{"formula": "D019 WIr3", "sg": "P63/mmc", "case": "neutral W vacancy, 24-atom cell", "xc": "DFT (r2SCAN)", "density of states within about 0.4 eV of the Fermi energy [states/eV per atom]": 0.513}
{"formula": "Ti3Ag2", "sg": "I4/mmm", "case": "Pb substituting for Ag, 1 in 18", "xc": "r²SCAN+SOC", "remark": "doubtful: the cells may differ in a second way, such as a distortion that only some of them made, so their differences needn't come from the stated change", "density of states within about 0.4 eV of the Fermi energy [states/eV per atom]": 1.013}
{"formula": "trigonal Ba₂SrAu₆", "sg": "P-31m", "xc": "r²SCAN+D4", "remark": "doubtful: the average over energy may be far from the value at the Fermi level itself, and can even change the other way", "density of states within about 0.4 eV of the Fermi energy [states/eV per atom]": 0.323}
{"formula": "trigonal Ca₃PdIn₃Ge₂", "sg": "P31m", "case": "aluminum replacing germanium (Al_Ge), 1 in 6", "xc": "HSEsol", "density of states within about 0.4 eV of the Fermi energy [states/eV per atom]": 0.304}
{"formula": "rhombohedral Ta₂W₄Mo", "sg": "R-3m", "case": "niobium replacing tungsten (Nb_W) (next to 3 Mo, 4 Ta and 7 W), 1 in 16", "xc": "DFT (r2SCAN)", "density of states within about 0.4 eV of the Fermi energy [states/eV per atom]": 0.424}
{"formula": "orthorhombic Sc₃Si", "sg": "Pnma", "case": "neutral scandium vacancy (V_Sc) (12-fold site), 32-atom cell", "xc": "DFT (r2SCAN)", "density of states within about 0.4 eV of the Fermi energy [states/eV per atom]": 1.148}
{"formula": "Hf₂Zr₂S₅Te₃", "case": "chlorine replacing sulfur (Cl_S) (site 3 of 5) in a sheet, 1 in 15", "xc": "DFT (PBEsol)", "density of states within about 0.4 eV of the Fermi energy [states/eV per atom]": 0.262}
{"formula": "B2 NiMn", "xc": "DFT (PBEsol)", "density of states within about 0.4 eV of the Fermi energy [states/eV per atom]": 0.795, "spin polarisation of the electronic states near the Fermi level [%]": -43.08, "largest local magnetic moment (spin contribution) [Bohr magnetons]": 3.419}
{"formula": "rhombohedral Zn₃Ga₃Al", "sg": "R-3", "xc": "PBEsol+D3(BJ)", "density of states within about 0.4 eV of the Fermi energy [states/eV per atom]": 0.294}
{"formula": "La5As4Bi", "sg": "I4/mmm", "case": "neutral La vacancy (next to 5 As and 1 Bi), 30-atom cell", "xc": "DFT (r2SCAN)", "density of states within about 0.4 eV of the Fermi energy [states/eV per atom]": 0.228}
{"formula": "tetragonal Zr₅Ga₃", "sg": "I4/mcm", "xc": "DFT (r2SCAN)", "density of states within about 0.4 eV of the Fermi energy [states/eV per atom]": 0.973}
{"formula": "tetragonal Pd₆AgSb", "sg": "P4/mmm", "xc": "TM", "density of states within about 0.4 eV of the Fermi energy [states/eV per atom]": 0.792}
{"formula": "monoclinic Ba₂SrPd₉", "sg": "C2/m", "case": "neutral strontium self-interstitial (Srᵢ), 36-atom cell", "xc": "DFT (PBEsol)", "remark": "doubtful: it relaxed to a cell whose proportions differ from the given one's by over 8%", "density of states within about 0.4 eV of the Fermi energy [states/eV per atom]": 0.573}
{"formula": "Sc2HfRu3", "sg": "P-3m1", "case": "Ni substituting for Ru (next to 1 Hf and 7 Sc), 1 in 18", "xc": "DFT (PBEsol)", "density of states within about 0.4 eV of the Fermi energy [states/eV per atom]": 0.605}
{"formula": "monoclinic Ru₃Pt₄NiAl₄", "sg": "Cm", "case": "lead replacing platinum (Pb_Pt) (next to 3 Al and 5 Ru), 1 in 12", "xc": "DFT (PBEsol)", "density of states within about 0.4 eV of the Fermi energy [states/eV per atom]": 0.754}
{"formula": "hexagonal YCu₃Ga₂", "sg": "P6₃/mmc", "xc": "HISS", "density of states within about 0.4 eV of the Fermi energy [states/eV per atom]": 0.329}
{"formula": "orthorhombic ordered NbAs₀.₃₇₅P₀.₆₂₅", "sg": "Cmm2", "case": "neutral arsenic vacancy (V_As) (site 1 of 2), 32-atom cell", "xc": "DFT (r2SCAN)", "density of states within about 0.4 eV of the Fermi energy [states/eV per atom]": 0.345}
{"formula": "orthorhombic MoBiO₄", "sg": "Pnc2", "case": "neutral bismuth on the molybdenum site (Bi_Mo), 24-atom cell", "xc": "v2-sregTM", "density of states within about 0.4 eV of the Fermi energy [states/eV per atom]": 0.198, "spin polarisation of the electronic states near the Fermi level [%]": 34.36, "net spin magnetisation per cell [Bohr magnetons]": 0.788, "largest local magnetic moment (spin contribution) [Bohr magnetons]": 0.284}
{"formula": "trigonal Hf₃NbS₈", "sg": "P-3m1", "case": "neutral sulfur self-interstitial (Sᵢ), 36-atom cell", "xc": "rVV10", "density of states within about 0.4 eV of the Fermi energy [states/eV per atom]": 0.232}
{"formula": "Au5In", "sg": "P4/mmm", "xc": "v2-sregTM", "density of states within about 0.4 eV of the Fermi energy [states/eV per atom]": 0.332}
{"formula": "Ti3AlC", "sg": "R-3m", "case": "In substituting for Al, 1 in 7", "xc": "DFT (PBEsol)", "density of states within about 0.4 eV of the Fermi energy [states/eV per atom]": 0.671}
{"formula": "Sr2Ir3AgGe4", "sg": "C222", "case": "neutral Ge vacancy (site 1 of 3), 30-atom cell", "xc": "DFT (PBEsol)", "density of states within about 0.4 eV of the Fermi energy [states/eV per atom]": 0.577}
{"formula": "Mo4Co4GeSi3", "sg": "C2", "case": "As substituting for Si (site 1 of 2), 1 in 9", "xc": "DFT (PBEsol)", "density of states within about 0.4 eV of the Fermi energy [states/eV per atom]": 0.706}
{"formula": "tetragonal Pt₈Sb", "sg": "I4/mmm", "case": "neutral antimony on the platinum site (Sb_Pt) (next to 11 Pt and 1 Sb), 27-atom cell", "xc": "r²SCAN+rVV10+SOC", "density of states within about 0.4 eV of the Fermi energy [states/eV per atom]": 0.745}